Simulation summary

We ran r2SCAN on Ag2RuLa4 in No. 12 and found that its ⟨q_Bader⟩(La) is 1.04 e, its ⟨q_Bader⟩(Ru) is -1.84 e and its ⟨q_Bader⟩(Ag) is -1.16 e. When ZnRh5Sc2Si2 in No. 127 is calculated with r2SCAN, the ⟨V_Bader⟩(Sc) is 10.4 Å³, the ⟨V_Bader⟩(Rh) is 19.1 Å³, the ⟨V_Bader⟩(Zn) is 12.6 Å³ and the ⟨V_Bader⟩(Si) is 9.9 Å³. When Sn2MgY2 in No. 127 is calculated with r2SCAN, the real part ε1 of the complex permittivity for 633 nm light is 5.4 and the ε2 at 633 nm is 23. We ran r2SCAN+U on VKP4O12 in No. 12 and found that its saturation magnetic polarisation Js is 0.087 T. We ran HSE06 on Ta3CrCa3N8 in No. 166 and found that its theoretical band-gap energy is 1.2 eV. We ran r2SCAN on Y6TeSe2S3 in No. 12 and found that its intensity reflection coefficient at 450 nm is 28 %, its intensity reflection coefficient at 550 nm is 53 %, its intensity reflection coefficient at 633 nm is 62 % and its intensity reflection coefficient at 650 nm is 63 %. When AgGdCaF6 in No. 174 is calculated with r2SCAN, the n-type DOS effective mass is 0.71 m0, the Nc at room temperature is 1.5e+19 per cm³, the splitting between the lowest CB and the next like-spin CB is 0.49 eV, the valence-band hole effective mass is 19 m0, the hole DOS mass mdh is 18 m0 and the effective density of states for holes at room temperature is 2e+21 per cm³. We ran r2SCAN on Sc3Ni2CuAl3 in P-62m and found that its electric field gradient (EFG) Vzz at aluminum nuclei is 1.43 ×10²¹ V/m², its electric field gradient asymmetry η at the aluminum nucleus is 0.77, its magnitude of the Al quadrupole coupling constant is 5.08 MHz and its highest nuclear quadrupole resonance frequency of aluminum is 1.40 MHz. When Ca4Pd3Ag in P4/mmm is calculated with r2SCAN, the elastic constant C11 is 89.8 GPa, the elastic constant C12 is 38.3 GPa, the elastic constant C13 is 39.5 GPa, the elastic constant C33 is 86.4 GPa, the elastic constant C44 is 25.5 GPa and the elastic constant C66 is 25.1 GPa. We ran r2SCAN shifted to the HSE06 gap on EuGa2Se4O12 in No. 10 and found that its refractive index at 589 nm at 27° to the c axis is 1.94, its refractive index at 589 nm for light polarized at 25° to a is 1.97 and its RI at 589 nm (along b) is 2.02. When PaCa2K3S6 in No. 12 is calculated with r2SCAN+rVV10, the ΔEf is -2.0 eV per atom. When AuRuSc2C in No. 123 is calculated with r2SCAN, the volume-normalized absorption cross section of a small nanosphere in water (400–700 nm) is 22 μm²/μm³ and the volume-normalized absorption cross section of a small nanosphere in water (700–1350 nm) is 6.8 μm²/μm³. When Al6AuCuLa2 in No. 99 is calculated with r2SCAN, the width of the photon-energy range with hyperbolic dispersion is 0.00 eV and the average imaginary part of the interband relative permittivity (800–2500 nm) is 38. We ran r2SCAN+rVV10 shifted to the HSE06 gap on C9H11Cl3N2O5 in No. 2 and found that its long-wavelength index of refraction is 1.74, its electronic contribution to the dielectric constant is 3.04, its optical constant n at 589 nm is 1.79, its optical anisotropy Δn in the long-wavelength limit is 0.270, its birefringence value (Δn) at λ = 589 nm is 0.320 and its constringence is 21. We ran r2SCAN+rVV10 on C15H18Cl2O in No. 5 and found that its ⟨q_Bader⟩(C) is 0.08 e, its ⟨q_Bader⟩(H) is 0.03 e, its ⟨q_Bader⟩(O) is -1.14 e and its ⟨q_Bader⟩(Cl) is -0.25 e. When La3YSc4O12 in Pm is calculated with r2SCAN, the bulk/shear modulus ratio is 1.98, the compressional wave velocity is 7.14 km s⁻¹, the shear sound velocity is 3.92 km s⁻¹, the Debye velocity is 4.37 km s⁻¹, the Debye temperature (ΘD) is 553 K and the amorphous limit of the lattice thermal conductivity is 1.5 W/m-K.